DFT results

With r²SCAN+rVV10, we obtain for a Ga monomer on Mo(110) a d_min(adatom–Mo) at the saddle point of the lowest-energy hopping path of 2.54 Å, an adatom z coordinate at the saddle point of the easiest hop, with the clean surface's topmost atom at z = 0 of 2.04 Å, an atoms-in-molecules (AIM) charge at the saddle point of the minimum-barrier hop of -0.07 e and a magnitude of the adatom's Hirshfeld spin moment at the transition state of the lowest-barrier hop of 0.00 Bohr magnetons. Calculations on the etch step (*Ge)GeBr3 + F(g) → *Ge• + GeBr3F(g) (F• breaking the last Ge-Ge back bond; once the site has reacted with 2 Br2) on Br-terminated Ge(100)-(2×1), one Br per dimer atom (periodic surface cell, 1.28 nm² in area) with HSE06-D3(BJ)//r²SCAN+rVV10 (remark: not checked against measurements; includes the strain of a crowded layer; other bonds change too) yield an energy change of reaction, separated reactants to products after desorption of -4.75 eV, an energy change from the separated reactants to the products as adsorbed, desorption not included of -5.32 eV and an energy change on desorption of the gaseous product of 0.56 eV. With r²SCAN+rVV10, we obtain for the band of the rock of NH2 bonded to Si (mixed with the motion of the slab's own bonds; Si-N stretch of NH2 bonded to Si; the higher in wavenumber of 2 such; 5 modes per cell) at the reacting site before the step N-MoF5* + N2H4 → N-MoF4(NHNH2)* + HF (earlier: MoF6 binds at N-H and loses F as HF; one surface proton had also moved) on (0001)-oriented β-Si3N4 with 6.0 NH2 and 6.0 NH surface species per nm² (computational cell 1.5 nm² in area) (remark: such values missed their lab check in r2SCAN+rVV10) a harmonic freq. (intensity-weighted avg.) of 869 cm^-1 and a harmonic wavenumber after deuteration (H → D) of 714 cm^-1. With r²SCAN on r²SCAN+rVV10 geometries, we obtain for intact adsorbed GeCl4 on amorphous HfO2 with 6.7 OH per nm² (coverage 0.84 per nm²) (remark: one small patch, and a learned potential made the glass; at best metastable, as a reacted form is lower) an adsorbate-induced VL shift vs. the surface before adsorption of 1.33 eV. With r²SCAN+rVV10, we obtain for ZrCl4 adsorbed on bare 4H-SiC(11-20) (undissociated, 0.93 molecules/nm²) a shortest bond length between an Cl atom of the adsorbate and an Si atom of the surface of 2.21 Å, a shortest bond length between an Zr atom of the adsorbate and an C atom of the surface of 2.18 Å and a largest adsorption-induced change in Zr-Cl bond length of 0.294 Å. With DFT-HSE06, we obtain for Ca on Zr's site in monoclinic ZrO2 [P21/c] (charge -1, spin 1/2, about C1 symmetry, nucleus: O with 3 Zr at 2.05 to 2.22 Å, 2.68 Å from the atom with the most spin) (remark: this charge is never the stable one) an oxygen-17 hyperfine interaction tensor eigenvalue closest to zero of -1.80 MHz, a principal component of A(¹⁷O) with the second-largest magnitude of -2.25 MHz, a ¹⁷O principal hyperfine coupling constant (largest in magnitude) of -31.6 MHz and an A_iso^core(¹⁷O) of 8.28 MHz. Calculations on the ligand-exchange pathway from WH2Br3 + BH3 to WH3Br2 + BH2Br in the gas phase with collision-limit rate theory on PBE0-D3(BJ)//ωB97X-D3(BJ) (remark: not checked against measurements; no saddle was found, and the real rate may be far lower; strong spin-orbit coupling is left out) yield a log10 rate constant (upper bound, cm3 molecule-1 s-1, 100 °C, high-P limit) of -12.6, a log10 rate constant (upper bound, cm3 molecule-1 s-1, 200 °C, high-P limit) of -11.7, a log10 rate constant (upper bound, cm3 molecule-1 s-1, 300 °C, high-P limit) of -11.1 and a log10 rate constant (upper bound, cm3 molecule-1 s-1, 400 °C, high-P limit) of -10.7. With HSE06 on r²SCAN geometries, we obtain for cubic BN (F-43m) with Ge/(Ge+N) = 6.25% (5.3×10²¹ cm⁻³) (non-SOC calculation, ordered array of charge-neutral dopants, undoped r2SCAN cell parameters, dopant point group -43m) (remark: not checked against measurements; another form is close in energy, and other methods may prefer it; its carriers are neither clearly free nor bound; the valence band edge is ill-defined) a calculated Ē_IB,maj − E_VBM of the lowest in-gap impurity band of 1.41 eV, a calculated lower edge of the lowest majority-spin in-gap impurity band relative to the VBM of 1.09 eV, a calculated E_top − E_VBM of the lowest majority-spin in-gap impurity band of 2.11 eV, a lowest in-gap impurity-band filling (majority spin) of 100 %, a localization on Ge of the lowest majority-spin impurity band in the gap of 35 % and a share on Ge's neighbours of the lowest majority-spin impurity band in the gap of 30 %.